Calculated properties

(110) face of silicon in which every outermost atom carries one hydrogen atom, reaction Si-H* + SiCl4 → Si-SiCl3* + HCl, surface cell area 1.25 nm² by r2SCAN+rVV10 -> length of the new Si-Si bond in the product 2.36 Å
cubic niobium metal [#229], N bound to a monovacancy, vacancies in thermal equilibrium, NH$_{3}$ and H$_{2}$ partial pressures of 1 bar each, neglecting compound formation by PBEsol on rescaled r2SCAN geometries (remark: not checked against measurements) -> log10 of the equilibrium concentration of dissolved N in atoms per host atom at 100 °C -7.5, log10 of the equilibrium concentration of dissolved N in atoms per host atom at 400 °C -3.0
gas-phase dissociative electron attachment e⁻ + FeCpH → FeH + Cp⁻ by ωB97M-V//ωB97X-D3(BJ) (remark: not checked against measurements; unsure, as CCSD(T) disagrees) -> thermodynamic energy threshold E$_{thr}$ at 0 K 1.77 eV
InGaZnO$_{4}$ in a low-density amorphous state at 5.24 g/cm³, O atom (bonded to 1 In, 1 Ga and 1 Zn; 3.79 Å from the defect) at interstitial H (charge -1; as H on metal; nearest metals In at 1.8 Å, In at 2.9 Å, Zn at 3.3 Å, In at 3.4 Å and Zn at 3.5 Å) by r2SCAN (remark: such values missed their lab check; a learned potential made the glass; usually not the lowest form at this charge) -> ¹⁷O C_Q 5.91 MHz, quadrupole asymmetry parameter η 0.07
OH-terminated α-cristobalite SiO$_{2}$(101) bearing 4.9 single Si–OH groups per square nanometer, N atom (in C12H34HfN4; bonded to H, 2 C and Hf; donating an H bond to O; N-C 1.48 to 1.49 Å, N-Hf 2.41 Å) of reacted Hf(NEtMe)4 (turned into C12H34HfN4 (with H2 from the slab, on O)), adsorbate coverage of 0.61 per nm² by r2SCAN+rVV10 (remark: other products may be lower) -> N–H bond length 1.02 Å, donated H-bond length (H···O) 1.99 Å, height above the topmost non-hydrogen atom of the adsorbate-free surface 1.6 Å
Si DB with Si_2O backbonding near the HfSiO$_{4}$/Si(001) interface, 0.7 Å into the Si from interface 1, the upper (001) face of Si against HfSiO4, total charge 0, reaction: Si• + H2 → Si-H + H by r2SCAN (remark: one path at one site in one model; the released atom ends up bonded, not free; the same calculation in HSE06 missed its lab check) -> forward energy barrier 0.63 eV
Al(CH$_{3}$CH(CH$_{2}$)CH$_{3}$)F$_{2}$ adsorbed on Al-terminated Al$_{3}$Ta(110) by rev-vdW-DF2 (remark: this method missed its lab check) -> adsorption energy E$_{ads}$ (negative = bound) -2.26 eV, formation energy relative to Al(s), CH$_{4}$(g), HF(g) and H$_{2}$(g) -2.38 eV
GeH$_{4}$/RuAl(110) adsorption system with a bare substrate, coverage 1.00 per nm², reacted: split into GeH2 (on Ru) and 2 × H (on Ru), 2 Ge-H bonds opened by vdW-DF2 (remark: the same calculation in r2SCAN+rVV10 missed its lab check) -> reactive chemisorption energy, gas-phase reference (negative = exothermic) -1.82 eV
germanium, Sn$_{Ge}$-V$_{Ge}$, net magnetization 1 μB (q = -1), 0 μB (q = -2) by HISS (remark: it has rearranged away from the named sites; depends on the cell's size) -> ΔQ (-1/-2) 0.88 amu^½ Å, maximum atomic displacement between charge states -1 and -2 0.03 Å
hexagonal titanium aluminum nitride Ti$_{2}$AlN [#194] by r2SCAN -> ⟨q$_{Bader}$⟩ (Ti) 1.35 e, ⟨q$_{Bader}$⟩ (Al) -0.84 e, ⟨q$_{Bader}$⟩ (N) -1.85 e
rhombohedral cobalt monoxide [#160] by rev-vdW-DF2 (remark: not checked against measurements; has imaginary modes; open d shells are described poorly without a U) -> formation enthalpy -0.79 eV atom⁻¹ [experiment: CoO (Fm-3m): formation enthalpy = -237.9 kJ/mol]
cubic platinum dialuminide [#225], F$_{i}$ diffusion, F$_{2}$ pressure of 1 bar, dilute limit assumed, compound phases excluded by RPBE + harmonic transition-state theory on rescaled r2SCAN geometries and vibrations (remark: not checked against measurements; a lower, broken-up form of the interstitial isn't counted; one hop wasn't confirmed by a DFT saddle, so a barrier may be higher; in at least one functional the barrier is too small to resolve; beyond the dilute limit, so only a formal value) -> log10 permeability in atoms/(m·s) at 100 °C 34.2, log10 permeability in atoms/(m·s) at 400 °C 27.1, log10 permeability in atoms/(m·s) at 800 °C 23.8
Si-O bond-breaking step in wet etching of low-k SiCOH (modeled by the Si(CH$_{3}$)$_{2}$(OH)-OSiH$_{3}$ cluster) by aqueous OH⁻, explicit solvation by 3 further H2O, 1 mol dm⁻³ etchant, by an associative mechanism by ωB97M-V/SMD//B3LYP-D4 (remark: this method missed its lab check) -> ΔE‡_elec(gas) contribution to ΔG‡ (25 °C) 42.4 kJ mol⁻¹, implicit-solvent correction to the activation free energy at 25 °C 13.9 kJ mol⁻¹, zero-point correction to the Gibbs free energy barrier at 25 °C -1.4 kJ mol⁻¹, thermal enthalpy term in the activation free energy at 25 °C -3.7 kJ mol⁻¹, entropic component of the activation free energy (−TΔS, 25 °C) 10.1 kJ mol⁻¹
isolated slab with 5 metal-atom layers built from bulk ferroelectric Pca21 Hf$_{0.5}$Zr$_{0.5}$O$_{2}$ in the (111) orientation, polar axis c, Hf and Zr in alternate planes, at +1.5% biaxial strain, with 1 × (OH⁻ added on the positive face and H⁺ added on the negative face) per 47 Å² cell by LDA on r2SCAN+rVV10 geometries (remark: not checked against measurements) -> E$_{surf}$ (mean of both faces, relative to the equally strained crystal and free H2O at 0 K) 1.22 J m⁻², energy relative to the bulk monoclinic (P21/c) phase without strain and free H2O at 0 K 436.0 meV per cation, energy of the equally strained parent crystal relative to the unstrained bulk monoclinic (P21/c) phase 79.2 meV per cation, ΔE per surface charge pair added by H$_{2}$O uptake, vs. the bare slab (negative if favorable) -2.124 eV
(0001) face of ruthenium with 25% of its hcp hollows filled by oxygen in a 2×2 superstructure, C atom (bonded to 2 F and C, and to Ru of the surface) of intact adsorbed hexafluorobutadiene, adsorbate coverage of 0.99 per nm² by r2SCAN+rVV10 (remark: at best metastable, as a reacted form is lower; a bond of the surface opens) -> shortest C–F bond length 1.36 Å, largest bonded C–F distance 1.38 Å, C-C bond distance 1.51 Å, d(C–Ru_surf) 2.10 Å, height above the topmost non-hydrogen atom of the adsorbate-free surface 0.9 Å
missing O atom with S added, near the boundary of amorphous SiO$_{2}$ on amorphous InGaZnO$_{4}$ (model 2), 5.7 Å deep in a-SiO$_{2}$, measured from interface 1 by r2SCAN (remark: one site in one model; shallow levels aren't counted) -> charge state stable throughout the band gap of amorphous InGaZnO$_{4}$ 0.00 e
heavily doped InGaZnO$_{4}$ (R3m) in which 3.1×10²¹ aluminum atoms per cm³ replace 25% of the gallium atoms, crystal with Ga and Zn in separate layers, periodic array of neutral dopants, at the undoped r2SCAN lattice, site symmetry 3m by r2SCAN (remark: not checked against measurements) -> avg. NN bond length at the Al atom 1.873 Å, shortest bond length around Al 1.850 Å, maximum Al–ligand bond length 1.914 Å, Al off-centering distance 0.01 Å, average distance from the original host atom to its nearest neighbors before substitution 1.932 Å
a-InGaZnO (In:Ga:Zn = 4:1:1), In atom (with a share of the trapped electrons; neighbours O at 2.13, 2.20, 2.21 and 2.40 Å; nearest metal Ga at 2.66 Å; 1.93 Å from the defect) at an O vacancy (charge 0; the missing O was bonded to 1 In and 2 Ga; nearest metals Ga at 1.4 Å, In at 1.9 Å, Ga at 2.0 Å, In at 3.5 Å and In at 3.6 Å) by HSE06 on r2SCAN geometries (remark: such values missed their lab check, which had only other elements; a learned potential made the glass) -> C_Q(¹¹⁵In) -189 MHz, quadrupole asymmetry parameter η 0.65
K adsorbed on free-standing single-layer GaS by r2SCAN+rVV10 (remark: a carrier spreads over the cell; not checked against measurements) -> binding energy of the free neutral atom to the sheet (positive if bound) 1.36 eV
COH* → CO* + H* on Co/Si-terminated CoSi$_{2}$(110) by harmonic transition-state theory on r2SCAN+rVV10//rev-vdW-DF2 (remark: the same calculation in rev-vdW-DF2 missed its lab check on barriers) -> log10 k$_{fwd}$ (s⁻¹) at 200 °C 7.5, log10 k$_{fwd}$ (s⁻¹) at 300 °C 8.5, log10 k$_{fwd}$ (s⁻¹) at 400 °C 9.2, log10 of the reverse rate constant in s⁻¹ at 300 °C, per site at unit coverages -3.8
amorphous In-Ga oxide (In:Ga = 3:1), In atom (bonded to 6 O at 2.13 to 2.34 Å), defect-free, quenched sample 3 by HSE06 on r2SCAN geometries (remark: such values missed their lab check, which had only other elements; a learned potential made the glass) -> C_Q(¹¹⁵In) 230 MHz
cubic ruthenium monosilicide [#221], suspended (110)-oriented film, 1.24 nm in thickness,, 6-layer slab by r2SCAN -> DOS at E$_{F}$ 0.254 states/(eV atom)
O-terminated TiN(111) with 1 ML O on the sites of the next N layer and H on 1/3 of the O atoms, tetrakis(dimethylamido)hafnium adsorbed on a full inhibitor layer of trimethoxy(propyl)silane (bound by Si(nPr)(OMe)3 + H* → SiC5H13O2* + CH4O; 1.8 per nm²), less one molecule per cell,, surface cell area 1.62 nm² by r2SCAN+rVV10 -> shortest H–Ti distance between the molecule and the surface (H in the molecule, Ti in the surface) 3.06 Å, Δz of the precursor's Hf from the undisturbed layer's top heavy atom, positive above it 1.2 Å, net Bader charge of the adsorbed molecule 0.02 e
the gas-phase dissociative electron attachment e⁻ + GaMe(O2CH) → Ga(O2CH)⁻ (rearranged) + CH3 by B2GP-PLYP-D3(BJ)//ωB97X-D3(BJ) (remark: not checked against measurements) -> thermodynamic energy threshold E$_{thr}$ at 0 K 0.92 eV
amorphous WO3 with 4.1 OH per nm² (a model of tungsten's native oxide), reaction HfI4 → HfI3* + I*, 1.46 nm² cell, gas at 10 Pa by transition-state theory on HSE06-D3(BJ)//r2SCAN+rVV10 (remark: r2SCAN+rVV10 missed its lab check on sticking probabilities; from a constrained structure, not a true saddle; one patch of a glass that a learned potential made; the product can fall back, so it assumes a further step that takes 1 s; with estimated vibrations) -> log10 of net reaction events per site per second at 150 °C, disregarding competing reactions -1.6, log10 of net reaction events per site per second at 250 °C, disregarding competing reactions -1.5, log10 of net reaction events per site per second at 350 °C, disregarding competing reactions -2.7, log10 of net reaction events per site per second at 450 °C, disregarding competing reactions -4.4
gaseous SiCl(NHMe), name: chloro(methylamido)silicon by PBE0-D3(BJ)//ωB97X-D3(BJ) (remark: not checked against measurements) -> vertical IP 9.18 eV, first adiabatic ionization energy 8.62 eV, electron affinity (adiabatic) 0.28 eV, vertical detachment energy of the anion 1.24 eV
(Zn, Zr)-codoped w-AlN with Zn on 16.7% and Zr on 16.7% of cation sites, single-domain (0001) epitaxial film, -2% biaxial strain, alloy modeled by one Al$_{32}$Zn$_{8}$Zr$_{8}$N$_{48}$ SQS by LDA (remark: not checked against measurements) -> piezoelectric tensor element e33 1.76 C m⁻², piezoelectric tensor element e31 -0.82 C m⁻², piezoelectric tensor element e15 -0.54 C m⁻², effective piezoelectric stress coefficient e$_{31}$,f of a clamped film -1.60 C m⁻²
amorphous InZnO_x (In/Zn = 1/3), Zn atom (neighbours O at 1.95, 1.96, 2.04 and 2.25 Å; nearest metal Zn at 2.64 Å; 1.75 Å from the defect) at an O vacancy (charge +1; the missing O was bonded to 2 In and 1 Zn; nearest metals Zn at 1.8 Å, In at 2.2 Å, In at 2.3 Å, Zn at 3.2 Å and Zn at 3.3 Å) by LAK on r2SCAN geometries (remark: not checked against measurements; a learned potential made the glass; it may ionize in a larger cell; the isotropic part lacks core polarization; this form is never the stable one in HSE06) -> isotropic ⁶⁷Zn hyperfine coupling constant 3.7 MHz, ⁶⁷Zn hyperfine coupling A$_{xx}$ (smallest-magnitude principal value) -1.2 MHz, principal ⁶⁷Zn HFCC (middle in magnitude) 2.5 MHz, ⁶⁷Zn hyperfine coupling A$_{zz}$ (largest-magnitude principal value) 9.8 MHz
gaseous BiF5, name: bismuth pentafluoride by r2SCAN-D4//ωB97X-D3(BJ) (remark: not checked against measurements) -> first adiabatic ionization energy 13.54 eV, vertical EA 3.65 eV, electron affinity (adiabatic) 4.73 eV, vertical detachment energy of the anion 5.20 eV
orthorhombic titanium disilicide [#70], randomly distributed Si vacancies, 9% of Si sites, equivalent to 6.2 per 100 total lattice sites by PBEsol -> minimum Ti–Ti nearest-neighbor distance 2.92 Å, d$_{min}$(Ti–Si) 2.47 Å, minimum Si–Si nearest-neighbor distance 2.39 Å
Y(SH)⁺ + SH + 2e⁻ channel in electron ionization of gas-phase Y(SH)$_{2}$ by B2GP-PLYP-D3(BJ)//ωB97X-D3(BJ) (remark: not checked against measurements) -> thermodynamic energy threshold E$_{thr}$ at 0 K 9.96 eV
zinc-blende GaAs [F-43m], H on As's site, charge +2, H relaxed off the site by r2SCAN (remark: rough, as an atom is too loosely held to be harmonic) -> on-site spring constant k$_{min}$ of hydrogen in the most compliant direction 0.9 eV/Å², middle eigenvalue of the on-site force-constant matrix of H 0.9 eV/Å², on-site spring constant k$_{max}$ of hydrogen in the direction of greatest stiffness 10.0 eV/Å²